Task: estimate the r²SCAN+rVV10 result for AuI$_{7}$ in P-1, No. 2.
Answer: electron effective mass for density of states calculations 2.5 m₀, effective density of states at the conduction band edge at 300 K 1e+20 cm^-3, energy offset of the second conduction band from the first 1.14 eV, hole effective mass m$_{h}$* 0.79 m₀, m$_{h}$* (DOS) 2.0 m₀ and effective density of states in the valence band at 300 K 7e+19 cm^-3

Q: What does r²SCAN+U give for Co$_{2}$P$_{2}$O$_{7}$ in P-1, No. 2?
A: The electron effective mass for density of states calculations is 16 m₀, the effective density of states at the conduction band edge at 300 K is 1.6e+21 cm^-3, the separation between the lowest conduction band and the next one of the same spin is 0.00 eV, the hole effective mass m$_{h}$* is 7.8 m₀, the m$_{h}$* (DOS) is 10 m₀ and the effective density of states in the valence band at 300 K is 8.1e+20 cm^-3.